Compound	System	Theory	Remark	Result
scission of surface-bound Ru(CH3)F4 into surface-bound RuF4 and CH3 on Ru(0001)	-	optB88-vdW//rev-vdW-DF2	the same calculation in rev-vdW-DF2 missed its lab check; further bonds break past the saddle	activation energy from the adsorbed reactant 0.29 eV
elementary step CH3C(O)CHC(CH2)O* + * → CH2C(O)CHC(CH2)O* + H* on Mo(111)	-	RPBE//rev-vdW-DF2	-	activation energy from the adsorbed reactant 0.35 eV
the reaction cyclo[CH(SiH3)CHCHCHCH]* → cyclo[CH(SiH2)CHCHCHCH]* + H* on Si-terminated MnP-type RhSi(011) (axes b < a < c)	-	RPBE//rev-vdW-DF2	a pose with a barely broken bond is lower; the barrier may be too low, as DFT didn't follow the whole path; it probably has a faster way to split	activation energy from the adsorbed reactant 0.14 eV
the reaction SiHBr2* → SiHBr* + Br* on Si-terminated TiSi(210) (axes b < c < a)	-	RPBE//rev-vdW-DF2	-	activation energy from the adsorbed reactant 0.11 eV
splitting of Ti(CH3)Cl3* into TiCl3* and CH3* on Al-terminated γ-TiAl(110)	-	optB88-vdW//rev-vdW-DF2	the same calculation in rev-vdW-DF2 missed its lab check	activation energy from the adsorbed reactant 0.71 eV; TS energy vs. gas-phase reactant -1.67 eV
elementary step SiCl2F2* → SiClF2* + Cl* on the Ru/Si-terminated (110) surface of RuSi in the CsCl structure type	-	RPBE//rev-vdW-DF2	the reactant is unbound in this method, so this means little	activation energy from the adsorbed reactant 1.14 eV
*CH3CHCH → *CH3CCH + *H on Al3Ti(110) (Al-terminated)	-	r2SCAN+rVV10//rev-vdW-DF2	the same calculation in rev-vdW-DF2 missed its lab check	activation energy from the adsorbed reactant 0.70 eV
reaction N2* → 2 N* on N-terminated ε-TaN(10-11)	-	optB88-vdW//rev-vdW-DF2	the same calculation in rev-vdW-DF2 missed its lab check	activation energy from the adsorbed reactant 0.95 eV; TS energy vs. gas-phase reactant -0.83 eV
decomposition of chemisorbed or physisorbed CH3C(CH3)CH3 to surface-bound CH3C(CH2)CH3 and H on N/Ti-terminated TiN(100)	-	optB88-vdW//rev-vdW-DF2	the same calculation in rev-vdW-DF2 missed its lab check; a much lower path may exist	activation energy from the adsorbed reactant 1.39 eV
H loss from cyclo[CH2CH2CH2CHCH]* to the surface, giving cyclo[CH2CH2CHCHCH]* + H*, on Ir(111)	-	rev-vdW-DF2	this method missed its lab check	activation energy from the adsorbed reactant 0.52 eV; TS energy vs. gas-phase reactant -1.03 eV
*AlH2Cl → *AlH2 + *Cl on RuAl(100) (Al-terminated)	-	RPBE//rev-vdW-DF2	-	activation energy from the adsorbed reactant 0.56 eV; TS energy vs. gas-phase reactant -1.38 eV
the reaction Cu(vtms)* → Cu* + vtms* on Al-terminated θ-CuAl2(001)	vtms: vinyltrimethylsilane, SiC5H12	r2SCAN+rVV10//rev-vdW-DF2	the same calculation in rev-vdW-DF2 missed its lab check; the saddle has no imaginary mode on a rigid slab; the surface itself rearranges	activation energy from the adsorbed reactant 0.39 eV
elementary step CH3CCCCH2* → CH3CC* + CH2C* on RhAl(110) with mixed Al/Rh termination	-	rev-vdW-DF2	this method missed its lab check	activation energy from the adsorbed reactant 1.35 eV
the reaction Mo(NH3)(CO)* → Mo(NH3)* + CO* on Mo/N-terminated β-Mo2N(001)	-	RPBE//rev-vdW-DF2	-	activation energy from the adsorbed reactant 0.49 eV
surface reaction CCC_ads → C2_ads + C_ads at the Si-terminated (111) surface of NiSi2	-	RPBE//rev-vdW-DF2	the surface itself rearranges	activation energy from the adsorbed reactant 1.92 eV
*SiClF → *SiF + *Cl on CoSi2(111) (Si-terminated)	-	rev-vdW-DF2	this method missed its lab check	activation energy from the adsorbed reactant 0.80 eV
scission of surface-bound (CH3)2NNH2 into surface-bound N(CH3)2 and NH2 on Rh(111)	-	rev-vdW-DF2	this method missed its lab check	activation energy from the adsorbed reactant 0.38 eV; TS energy vs. gas-phase reactant -1.32 eV
the reaction CH3CH* → CH3C* + H* on Cu(111)	-	RPBE//rev-vdW-DF2	-	activation energy from the adsorbed reactant 0.79 eV
the reaction Ti(C6H6)2* → Ti(cyclo[CCHCHCHCHCH])(C6H6)* + H* on Si-terminated C54-TiSi2(111) precovered with 15.4 Si per nm²	1.82 nm² cell	RPBE//rev-vdW-DF2	the surface itself rearranges; the barrier may be too high, as the path starts above the reactants' lowest state; the layer is metastable; the barrier may be too low, as DFT didn't follow the whole path	activation energy from the adsorbed reactant 1.23 eV
HN(CH3)2* → N(CH3)2* + H* on Si-terminated tetragonal MoSi2(112) with 14.5 preadsorbed Si atoms/nm²	1.24 nm² cell	optB88-vdW//rev-vdW-DF2	the same calculation in rev-vdW-DF2 missed its lab check on clean surfaces' barriers; the surface itself rearranges; the layer rearranges into a higher form than its reference, and a lower one may exist; the layer is metastable	activation energy from the adsorbed reactant 0.78 eV
decomposition of chemisorbed or physisorbed CH2C to surface-bound CHC and H on Ni/Si-terminated NiSi(111)	-	optB88-vdW//rev-vdW-DF2	the same calculation in rev-vdW-DF2 missed its lab check	activation energy from the adsorbed reactant 1.59 eV
decomposition of chemisorbed or physisorbed SiHF3 to surface-bound SiF3 and H on Si/Ti-terminated Ti5Si3(0001)	-	optB88-vdW//rev-vdW-DF2	the same calculation in rev-vdW-DF2 missed its lab check; the program warned about an electronic state; the barrier may be too low, as DFT didn't follow the whole path; it probably has a faster way to split	activation energy from the adsorbed reactant 0.32 eV; TS energy vs. gas-phase reactant -1.54 eV
decomposition of chemisorbed or physisorbed CO2 to surface-bound CO and O on Al/Ni-terminated NiAl(110)	-	rev-vdW-DF2	this method missed its lab check	activation energy from the adsorbed reactant 0.67 eV; TS energy vs. gas-phase reactant -0.03 eV
CoSi(100), Co/Si-terminated: cyclo[CH2CH2CH2CH2CH]* → cyclo[CH2CH2CH2CHCH]* + H*	-	r2SCAN+rVV10//rev-vdW-DF2	the same calculation in rev-vdW-DF2 missed its lab check; the slab's lower magnetic state isn't used	activation energy from the adsorbed reactant 0.59 eV